Formula & Space group & Functional & Remark & net magnetic moment μ [μB per atom] \\
\hline
Cu2 Ga1 Li1 S4 & I$\bar{4}$ & r2SCAN & the magnetic order is undecided & 0.11 \\
Li2BaW2O8 & C2/c & r2SCAN & - & 0.00 \\
spinel magnesium chromite & - & r²SCAN+U & - & 0.00 \\
Y2GeI2 & R-3m & r²SCAN+D4 & - & 0.00 \\
Sc3 Tc8 Y1 & P3m1 & r2SCAN & - & 0.00 \\
inverse trirutile V$_2$WO$_6$ & - & r²SCAN+U+rVV10 & - & 0.00 \\
Br2 O3 Si2 & R3 & r2SCAN & - & 0.00 \\
Ba1 Mn2 O1 Te2 & Imm2 & r2SCAN & - & 0.00 \\
Cs2 Ge3 Hf3 O16 Te1 & Cm & r²SCANh & - & 0.00 \\
simple cubic Bi & Pm-3m & r²SCAN+rVV10 & - & 0.00 \\
C3 Hf1 Nb2 & P4/nmm & r2SCAN & - & 0.00 \\
Lu2PoS2 & Immm & r²SCAN+rVV10 & - & 0.00 \\